Computed values

Ag2In2SeSTe2 [P1] by PBEsol -> min. optical phonon freq. at Γ (imag. as negative) 28.50 cm⁻¹